crystal, space group, system, theory, remark, result
Zr2AgS4, Fd-3m, "Se substituting for S, 1 in 32", GFN1-xTB (tight binding), -, DOS within ~0.4 eV of EF 1.820 states/eV per atom
YBr₃, R3̄, "isolated sheet, 2L", rVV10, -, CBM depth below vacuum 3.69 eV
NiInGe (110) surface, F4̄3m, 10.4 Å thick film, vdW-DF3-opt2, doubtful: it includes the strain energy of another functional's geometry, surface energy per unit area 1.05 J m⁻²
ZrS₂ (001) surface, Fd3̄m, 12.9 Å thick film, DFT-PBEsol, -, theoretical direct band gap 0.402 eV
Al₃Co₃CuTa₂, Amm2, -, mBEEF, doubtful: it includes the strain energy of another functional's geometry, enthalpy of formation -0.31 eV per atom
Al₂NiCoIr₂Hf₂, P4̄m2, "Ru atom occupying an Ir lattice site (Ru_Ir) (site 1 of 2), substituted fraction x = 1/8", DFT-PBEsol, doubtful, net spin magnetic moment per cell 3.71 μB
TaTe₂H, R3m, -, HSE06+D3(BJ), -, theoretical largest spacing between adjacent energy levels near the Fermi level 1.840 eV; theoretical electronic gap between occupied and empty levels 1.840 eV
ordered Zr₀.₅Ti₀.₅As (112̄0) surface, R3m, 5.5 Å thick film, MS-B86bl, -, work function Φ 3.98 eV
Be2Si2PAs3, C2, -, MGGAC, -, theoretical largest spacing between adjacent energy levels near the Fermi level 1.783 eV; theoretical electronic gap between occupied and empty levels 1.783 eV
Y3PdIn2Al3, P-62m, "(10-10) surface, 6.2 Å film", DFT-PBEsol, -, theoretical E_gap 0.00 eV
MgLaSn, P4/nmm, "(100) surface, 13.8 Å film", optB88-vdW, -, work function Φ 3.12 eV
AsS2, P-3m1, -, PBEsol+D3(BJ), -, average volume per atom 18.2 A^3/atom